Computed values

formula & space group & functional & theoretical band-gap energy [eV] \\
\hline
TiWNi$_3$Al$_3$ & No. 160 & DFT (PBEsol) & 0.0 \\
ordered Sn$_{0.2}$Si$_{0.8}$C & No. 156 & HSE06@PBE & 1.5 \\